Computed values

amorphous InGaZnO4 of low density (5.24 g/cm³), 10 non-hydroxyl O atoms (those within 4 Å of the defect) at interstitial H (charge +1; as a hydroxyl; nearest metals In at 2.6 Å, Zn at 2.7 Å, Zn at 2.7 Å, Zn at 2.7 Å and Ga at 3.3 Å) by r2SCAN meta-GGA (remark: not checked against measurements; a learned potential made the glass; without the cell's charged background, about 0.2 eV higher per unit of positive charge) -> mean initial-state O 1s binding-energy shift (relative to the same atoms without the defect) 0.14 eV